Simulation summary

CrMnTe$_2$ (P$\bar{3}$m1); PBEsol; volume 20.8 Å³ per atom